Simulation summary

compound	symmetry	method	split-off energy of the valence edge in r2SCAN [eV]	spin splitting at the valence edge in r2SCAN [meV]	Rashba coefficient of the valence edge in r2SCAN [eV Å]	spin splitting at the conduction edge in r2SCAN [meV]	Rashba coefficient of the conduction edge in r2SCAN [eV Å]
Rb4CuAlTe4	I222, No. 23	r2SCAN with spin-orbit coupling	0.284	3	0.03	0.000	0.01